DFT results

| Compound | Symmetry | Case | experimental value | Theory | Remark | Result |
|---|---|---|---|---|---|---|
| a-Al$_{2}$O$_{3}$ slab with 7.2 surface OH per nm² | - | bis(ethylcyclopentadienyl)ruthenium adsorbed on a full inhibitor layer of butylphosphonic acid (bound by BuPO3H2 + OH* → PC4H10O3* + H2O; 5.4 per nm²), less one molecule per cell,, in-plane cell area 1.11 nm² | - | r2SCAN+rVV10 | not checked against measurements; one patch of a glass that a learned potential made; the reference layer relaxed to a lower form; the slab has a lower form | non-dissociative adsorption energy (negative if bound) -0.85 eV |
| β-Si$_{3}$N$_{4}$(0001) with a mixed termination of Si-H at 6.0 nm⁻² and NH at 6.0 nm⁻² | - | reaction N-H* + HfCl4 → N-HfCl3* + HCl, 1.50 nm² supercell, gas pressure 10 Pa | - | transition-state theory on optB88-vdW//r2SCAN+rVV10 | r2SCAN+rVV10 missed its lab check on sticking probabilities; a lower path may exist; with estimated vibrations | decadic logarithm of the rate coefficient in s⁻¹ for reaction out of the adsorbed state at 250 °C -9.8 |
| amorphous InGaZnO$_{4}$ quenched at 270 K/ps | - | O atom (bonded to 2 Ga and 2 Zn; 2.94 Å from the defect) at interstitial H (charge -1; as a hydroxyl; nearest metals Ga at 2.3 Å, Ga at 2.3 Å, Zn at 2.4 Å, Zn at 2.5 Å and In at 3.2 Å) | - | LAK on r2SCAN geometries | such values missed their lab check; a learned potential made the glass; metals trap two of the electrons, and in HSE06 such forms are almost never as stable as charge +1; includes a lasting rearrangement of the glass | electric quadrupole coupling constant C_Q of the O-17 nucleus -3.35 MHz |
| silylation channel of the gas-phase MoO$_{2}$F$_{2}$ + Si$_{2}$H$_{6}$ reaction leading to MoO$_{2}$(SiH$_{3}$)F + SiH$_{3}$F | - | - | - | ωB97M-V//ωB97X-D3(BJ) | not checked against measurements; a species has a lower, rearranged form | enthalpy of reaction at 298 K -20.7 kJ mol⁻¹; reaction Gibbs free energy (T = 100 °C, p = 1 bar) -25.4 kJ mol⁻¹; reaction Gibbs free energy (T = 200 °C, p = 1 bar) -26.3 kJ mol⁻¹; reaction Gibbs free energy (T = 300 °C, p = 1 bar) -27.1 kJ mol⁻¹; reaction Gibbs free energy (T = 400 °C, p = 1 bar) -27.8 kJ mol⁻¹ |
| neutral loss of SH on electron ionization of gaseous SiCl$_{3}$(SH) (products: SiCl$_{3}$⁺ + SH + 2 e⁻) | - | - | - | B2GP-PLYP-D3(BJ)//ωB97X-D3(BJ) | not checked against measurements | minimum energy thermochemically required for the reaction at 0 K 11.58 eV |
| amorphous SiO2 with 4.1 OH per nm² | - | reaction O-H* + Ru(cymene)(chd) → O-Ru(chd)(cymene·H)* (Ru(cymene)(chd) = (1,3-cyclohexadiene)(p-cymene)ruthenium) at a full inhibitor layer of bis(dimethylamino)dimethylsilane (bound by SiMe2(NMe2)2 + H* → SiC4H12N* + C2H7N; 2.1 per nm²), less one molecule per cell,, 1.45 nm² cell, gas at 10 Pa | - | transition-state theory on optB88-vdW//r2SCAN+rVV10 | not checked against measurements; one patch of a glass that a learned potential made; the reference layer relaxed to a lower form; the slab has a lower form; with estimated vibrations | decadic logarithm of the rate coefficient in s⁻¹ for reaction out of the adsorbed state at 250 °C -4.2 |
| gas-phase dissociative ionization e⁻ + ZrMeCl3 → ZrCl3⁺ + CH3 + 2 e⁻ | - | - | - | CCSD(T)//ωB97X-D3(BJ) | not checked against measurements | minimum energy thermochemically required for the reaction at 0 K 10.88 eV |
| CH2CCH2 adsorbed on Mo(111) | - | - | - | detailed balance with unit sticking on rev-vdW-DF2 | this method missed its lab check on binding energies | common logarithm of the desorption rate coefficient k$_{des}$ in s⁻¹ at 200 °C -10.4; common logarithm of the desorption rate coefficient k$_{des}$ in s⁻¹ at 300 °C -5.6; common logarithm of the desorption rate coefficient k$_{des}$ in s⁻¹ at 400 °C -2.2 |
| the aqueous half-reaction [VOCl(OH)(H2O)2] + e⁻ ⇌ [VCl(OH)3(H2O)]⁻ | - | - | - | r2SCAN-D4/SMD//B3LYP-D4 with no outer waters and a literature proton hydration energy | the same calculation in ωB97M-V/SMD missed its lab check; the method's mean absolute error on like measurements is 0.26 V | standard electrode potential vs SHE -0.38 V |
| one W atom on free-standing monolayer 1T-PtSe2 with two Se vacancies, one in each face and as close as they can be | - | - | - | HSE06+rVV10 on r2SCAN+rVV10 geometries | the same calculation in r2SCAN+rVV10 missed its lab check; a lower state that displaces an atom of the sheet isn't counted | −ΔE$_{ads}$ at the most stable site, relative to the free atom 6.02 eV |
| the reaction SiH2CH2CHCH2* → CH2CHCH2* + SiH2* on Si-terminated CoSi2(111) | - | - | - | rev-vdW-DF2 | this method missed its lab check | E$_{TS}$ − E$_{IS}$, with the adsorbed reactant as initial state 0.39 eV |
| gas-phase reaction InCl2(iPr-amd) → InCl2 + iPr-amd | - | iPr-amd: N,N'-diisopropylacetamidinato | - | CCSD(T)//PBE0-D3(BJ) | not checked against measurements | bond dissociation enthalpy at 298 K 362.1 kJ mol⁻¹ |
| aqueous oxidation of the Ge-Si bond of GeH-Si at a corner of a ten-atom cage cut from silicon and capped with H, as on a (111) face, with Si elsewhere (a cluster model of SiGe) by HO2⁻ | - | 3 additional explicit water molecules, 1 M etchant, stepwise oxidation | - | ωB97M-V/C-PCM//B3LYP-D4 | this method missed its lab check; the change with temperature is unreliable; ωB97M-V's barriers for Ge and SiGe are far above those from measured etch rates | per-bond log10 TST rate (rate in s⁻¹) for 1 M etchant at T = 80 °C 4.1 |
| amorphous 2:1:2 indium-gallium-zinc oxide | - | In atom (bonded to 6 O at 2.08 to 2.63 Å), quenched sample no. 2, free of defects | - | HSE06 on r2SCAN geometries | such values missed their lab check, which had only other elements; a learned potential made the glass | C_Q (e²qQ/h) of ¹¹⁵In -137 MHz |
| amorphous indium-gallium oxide (3:1 In:Ga) | - | O atom (bonded to 4 In; 3.23 Å from the defect) at interstitial H (charge +1; as a hydroxyl; nearest metals Ga at 2.4 Å, In at 2.5 Å, Ga at 2.5 Å, In at 2.6 Å and In at 3.3 Å) | - | HSE06 on r2SCAN geometries | such values missed their lab check; a learned potential made the glass | electric quadrupole coupling constant C_Q of the O-17 nucleus 3.21 MHz |
| ionizing collision of an electron with a free TiOI2 molecule producing TiI2 + O⁺ + 2e | - | - | - | B2GP-PLYP-D3(BJ)//ωB97X-D3(BJ) | not checked against measurements | minimum energy thermochemically required for the reaction at 0 K 20.51 eV |
| fluorinated hexagonal wurtzite (P6_3mc) ZnO(10$\bar{1}$0) with 11.9 F/nm² | - | etch step *ZnF2 + HF(g) → *ZnF2-F + H (on 1 O) (HF splitting its H-F bond), 1.34 nm² slab cell | - | RPBE//r2SCAN+rVV10 | not checked against measurements; the surface is metastable, as it has a lower form | E$_{ads}$ before reaction (negative = bound) 0.06 eV; reaction energy relative to the separated reactants -0.41 eV |
| amorphous HfO2 with 6.7 OH per nm² | - | bis(cyclopentadienyl)dimethylhafnium adsorbed on a full inhibitor layer of (dimethylamino)trimethylsilane (bound by SiMe3(NMe2) + H* → SiC3H9* + C2H7N; 2.5 per nm²), 1.19 nm² cell | - | rev-vdW-DF2//r2SCAN+rVV10 | not checked against measurements; one patch of a glass that a learned potential made | non-dissociative adsorption energy (negative if bound) -0.65 eV |
| interstitial H near the Al$_{2}$O$_{3}$/Si(001) interface | - | 1.5 Å into the amorphous Al2O3 from interface 2, the lower (001) face of Si against Al2O3, bonded to 1 O at charge +1, bonded to 1 Si at charge -1 | - | HISS | one site in one model; its depth differs with its charge; the same calculation in HSE06 missed its lab check | thermodynamic transition level ε(+1/-1) relative to the Si valence band maximum 1.10 eV |
| gas-phase dissociation NEtMe2 → CH2NMe2 + CH3 | - | parent molecule: ethyldimethylamine | - | r2SCAN-D4//ωB97X-D3(BJ) | not checked against measurements | bond dissociation energy at 0 K 3.06 eV |
| orthorhombic TiSi$_{2}$ (titanium disilicide) | Fddd | (113)-oriented surface, outer planes as cut: Si/Si/Si/Si at depths of 0.0/0.6/0.8/1.4 Å, axes: 4.8 × 8.3 × 8.5 Å | TiSi2 (Fddd): work function = 3.95 eV | RPBE//rev-vdW-DF2 | not checked against measurements | work function 4.71 eV |
| amorphous In-Ga-Zn oxide (In:Ga:Zn = 5:1:3) | - | O atom (bonded to 3 In and 1 Zn; 3.70 Å from the defect) at interstitial H (charge +1; as a hydroxyl; nearest metals In at 2.3 Å, In at 2.5 Å, In at 2.6 Å, Ga at 2.6 Å and In at 3.2 Å) | - | r2SCAN | such values missed their lab check; a learned potential made the glass | electric quadrupole coupling constant C_Q of the O-17 nucleus 1.71 MHz; asymmetry η$_{Q}$ of the quadrupole coupling tensor 0.37 |
| H-covered Ru(0001) (θ = 1 ML, fcc sites) | - | C atom (bonded to 2 H and 2 C; one of 2 alike) of intact adsorbed BuNH2, surface coverage 0.99 nm⁻² | - | r2SCAN on r2SCAN+rVV10 geometries | - | ground-state q$_{Bader}$(C) 0.03 e |
| bixbyite indium oxide | - | In-site Si (Si$_{\mathrm{In}}$), charge +1, S6 symmetry, local vibrational mode: the 3rd highest of 3 found about its light atoms, mostly of atoms other than the defect's Si, 2-fold degenerate, in a phonon gap | - | PBEsol at r2SCAN's lattice | its lab check passed, but had no case like this; further local modes may be missing; may lie within the host's longitudinal optical band | harmonic frequency 260 cm-1 |